DFT results

Calculations on V₂AlC(0001) on top of Ni₃C(011̄2) with r2SCAN+rVV10 yield a work of interfacial separation of 4.95 J/m², a smallest cross-interface atomic separation of 2.23 Å and a contact potential difference Φ(V₂AlC) − Φ(Ni₃C) of 0.343 eV.

Calculations on P63/mmc Nb2AlC(10-10) on I41/amd CaCrO4(100) with r2SCAN+rVV10 (remark: this method failed a lab check: work of separation) yield a work of interfacial separation of 1.80 J/m².

Calculations on Pd₂Si(101̄0) on top of CsS(011) with r2SCAN+rVV10 (remark: this method failed a lab check: work of separation) yield a work of interfacial separation of 0.752 J/m².

Calculations on P-3m1 Ba3MgNb2O9(0001) on P-3m1 MgAl2C2(0001) with r2SCAN+rVV10 yield a work of interfacial separation of 1.08 J/m², a smallest cross-interface atomic separation of 2.02 Å and an interface dipole potential of -2.87 eV.

Calculations on Re(101̄1) on top of CdP₂(100) with r2SCAN+rVV10 (remark: this method failed a lab check: work of separation) yield a work of interfacial separation of 3.35 J/m².

Calculations on R-3m RbLuO2(0001) on R-3 CrGeTe3(0001) with r2SCAN+rVV10 yield a work of interfacial separation of 0.382 J/m², a smallest cross-interface atomic separation of 3.78 Å and an interface dipole potential of -3.32 eV.

Calculations on IrO₂(110) on top of MgF₂(110) with r2SCAN+rVV10 (remark: this method failed a lab check: work of separation) yield a work of interfacial separation of 2.25 J/m².

With r2SCAN+rVV10, we obtain for Rh(111) on top of PdTe₂(0001) a work of interfacial separation of 2.51 J/m², a smallest cross-interface atomic separation of 2.50 Å and a contact potential difference Φ(Rh) − Φ(PdTe₂) of 0.377 eV.

With r2SCAN+rVV10, we obtain for SrCO₃(001) on top of MgNb₂O₆(100) a work of interfacial separation of 2.19 J/m², a smallest cross-interface atomic separation of 2.13 Å and an interface dipole potential of -1.24 eV.

With r2SCAN+rVV10, we obtain for P-62m TaN(10-10) on C2/m As2Te3(100) (remark: this method failed a lab check: work of separation) a work of interfacial separation of 1.74 J/m².

With r2SCAN+rVV10, we obtain for Mo(110) on W2C(111) (ζ-Fe2N structure) a work of separation (WoS) of 4.64 J/m², an effective work of adhesion min(W_sep, 2γ_metal) of 4.64 J/m², an equilibrium contact angle of 67.9 deg and a film–substrate separation of 1.64 Å.

Calculations on PbS(100) on top of BiOF(001) with r2SCAN+rVV10 yield a work of interfacial separation of 0.424 J/m², a smallest cross-interface atomic separation of 2.70 Å and an interface dipole potential of 0.0929 eV.

Calculations on Cu₂ZnSiTe₄(110) on top of CaZrO₃(001) with r2SCAN+rVV10 yield a work of interfacial separation of 0.705 J/m², a smallest cross-interface atomic separation of 1.93 Å and an interface dipole potential of 0.989 eV.

Calculations on P42/mnm Bi2MgO6(101) on P42/mnm TiO2(101) with r2SCAN+rVV10 yield a work of interfacial separation of 1.56 J/m², a smallest cross-interface atomic separation of 1.79 Å and an interface dipole potential of 0.320 eV.

Calculations on TlBiS₂(0001) on top of GaAs(111)B with r2SCAN+rVV10 yield a work of interfacial separation of 0.510 J/m², a smallest cross-interface atomic separation of 2.39 Å and an interface dipole potential of -1.55 eV.

Calculations on Fm-3m InTe(110) on Fm-3m Cu(110), fit 4 with r2SCAN+rVV10 yield a work of interfacial separation of 1.62 J/m², a smallest cross-interface atomic separation of 2.51 Å and a contact potential difference Φ(InTe) − Φ(Cu) of -0.0883 eV.